Calculated properties

1. Sc2Pd3In5 (Cmc21, no. 36): r2SCAN average Bader volume of Sc 12.9 Å^3, average Bader volume of Pd 23.1 Å^3, average Bader volume of In 21.7 Å^3
2. CaLaCuTe3 (Cmcm, no. 63): r2SCAN+rVV10 average Bader volume of Ca 15.6 Å^3, average Bader volume of La 22.7 Å^3, average Bader volume of Cu 16.7 Å^3, average Bader volume of Te 42.1 Å^3
3. RuCuZn6 (Cmmm, no. 65): r2SCAN average Bader volume of Ru 17.5 Å^3, average Bader volume of Cu 13.1 Å^3, average Bader volume of Zn 12.8 Å^3
4. A15 Mo3Pt: r2SCAN average Bader volume of Mo 14.3 Å^3, average Bader volume of Pt 18.9 Å^3
5. Sc3Cu4Ge2Si2 (Immm, no. 71): r2SCAN average Bader volume of Sc 11.1 Å^3, average Bader volume of Cu 14.2 Å^3, average Bader volume of Ge 18.6 Å^3, average Bader volume of Si 21.0 Å^3
6. Ti8N5 (P-4m2): r2SCAN average Bader volume of Ti 11.5 Å^3, average Bader volume of N 11.6 Å^3
7. CsNiAsF6 (C2, no. 5): r2SCAN+U average Bader volume of Cs 37.0 Å^3, average Bader volume of Ni 9.3 Å^3, average Bader volume of As 13.3 Å^3, average Bader volume of F 15.3 Å^3
8. Ca4Au (Fdd2, no. 43): r2SCAN average Bader volume of Ca 31.2 Å^3, average Bader volume of Au 67.3 Å^3
9. AgP2 (C2/m): r2SCAN average Bader volume of Ag 19.1 Å^3, average Bader volume of P 17.8 Å^3
10. Ba6P2SBr2 (C2/m, no. 12): r2SCAN+rVV10 average Bader volume of Ba 33.5 Å^3, average Bader volume of P 43.3 Å^3, average Bader volume of S 37.9 Å^3, average Bader volume of Br 42.2 Å^3
11. Cs2PdWSe4 (Fddd, no. 70): r2SCAN+rVV10 average Bader volume of Cs 38.5 Å^3, average Bader volume of Pd 22.0 Å^3, average Bader volume of W 16.8 Å^3, average Bader volume of Se 35.6 Å^3
12. NdOs4B4 (P42/n, no. 86): r2SCAN average Bader volume of Nd 17.9 Å^3, average Bader volume of Os 16.4 Å^3, average Bader volume of B 7.9 Å^3
13. Zn2(O2)F4 (C2/m): r2SCAN+rVV10 average Bader volume of Zn 9.0 Å^3, average Bader volume of O 14.9 Å^3, average Bader volume of F 13.5 Å^3
14. TlSr2YBr8 (P2/m): r2SCAN+rVV10 average Bader volume of Tl 32.1 Å^3, average Bader volume of Sr 20.1 Å^3, average Bader volume of Y 14.9 Å^3, average Bader volume of Br 42.6 Å^3
15. HfTi3Bi2 (C2/m, no. 12): r2SCAN average Bader volume of Hf 19.3 Å^3, average Bader volume of Ti 15.6 Å^3, average Bader volume of Bi 36.8 Å^3
16. Na2NiCl2F2 (C2/m, no. 12): r2SCAN+U average Bader volume of Na 9.0 Å^3, average Bader volume of Ni 9.7 Å^3, average Bader volume of Cl 29.9 Å^3, average Bader volume of F 15.1 Å^3